Calculated properties

r²SCAN+rVV10 run on otherwise bare Si(001)-2×1 with a single-atomic-layer Ge termination, reaction SiHCl* → Si* + HCl(g) (elimination from an adsorbed fragment; the group's Cl leaves with one of its own H atoms) bridging neighbouring atoms of two dimers in one row (Ge and Ge), cell cross-section 2.36 nm² parallel to the surface (remark: the saddle covers only part of the step) finished: TS distance between the Cl and H atoms that become bonded = 2.64 Å, TS bond length of the Si–Cl bond that is cleaved = 2.35 Å, TS bond length of the Si–H bond that is cleaved = 1.49 Å, lower bound on the imaginary frequency of the transition state = 107 cm^-1